Simulation summary

| crystal | case | functional | remark | frequency of the hardest optical Γ mode in the 40-atom cell with no LO-TO correction [cm-1] |
|---|---|---|---|---|
| perovskite CaTiO3:Ba,Zr (6 Ba_Ca + 6 Zr_Ti per 8 f.u.) | SQS, no configurational averaging, zero stress, space group: P1 | PBEsol | not checked against measurements | 792 |